Q: What does DFT-PBEsol give for the band of the Si-O stretch of OH bonded to Si (one mode per cell) at the reacting site after the step O-H* + (O)2Hf(NEtMe)2* → (O)3Hf(NEtMe)* + HNEtMe (earlier: Hf(NEtMe)4 binds at O-H and loses NEtMe as HNEtMe, then the grafted group loses NEtMe as HNEtMe to another O-H) on a-SiO2 terminated by OH at an areal density of 4.1 nm⁻² (1.5 nm² cell) (remark: not checked against measurements; one small patch, and a learned potential made the glass; the product may have lower forms; rough, from few k-points)?
A: The infrared intensity (per cell, summed over both in-plane directions) is 89 km/mol.